crystal, symmetry, theory, result
CoRhAl2, P4/mmm, r2SCAN, bare conduction-electron plasma energy E_p 4.01 eV; lowest principal unscreened plasma frequency 3.38 eV; lowest plasmon frequency 20.31 eV; solar absorptance of an opaque sample 46 %; visible transmittance T_vis at a film thickness of 10 nm 32 %; width of the hyperbolic frequency range 0.00 eV
ZrNi4Cd, "F-43m, No. 216", r2SCAN, R at λ = 450 nm 48 %; R at λ = 550 nm 49 %; R at λ = 633 nm 62 %; R at λ = 650 nm 63 %
YMo2Ga2, I4/mmm, r2SCAN, reflectance dip wavelength 670 nm; reflectance at the dip 54 %
Ba4BiIr3O12, C2/m, r2SCAN, distance between the nearest iridium and oxygen atoms 1.92 Å; distance between the nearest bismuth and oxygen atoms 2.23 Å; distance between the nearest barium and oxygen atoms 2.68 Å